First-principles data

Task: estimate the PBE+D3(BJ) result for a (001) slab of SrMgO₂ in Pnma, no. 62 (5.4 Å film).
Answer: theoretical bandgap energy 2.65 eV

Task: estimate the PBE result for periclase (MgO).
Answer: theoretical bandgap energy 4.49 eV
Measurements on it find a band gap of 7.8 eV (magnesia).

Q: What does PBE give for the (11-20) surface of CaMg2Bi2 in P-3m1 (4.7 Å film)?
A: The theoretical bandgap energy is 1.44 eV.

Task: estimate the HSE03 result for a nanosheet of Sb₂STe₂ in R3m, no. 160 (1 layer).
Answer: theoretical bandgap energy 1.08 eV